Calculated properties

Compound & Space group & Method & Alloy formation enthalpy from the Imm2 parent compounds PbGe2 and SiGe2 [meV/atom] \\
\hline
PbSiGe4 & Cc & HSE06 & 19.25 \\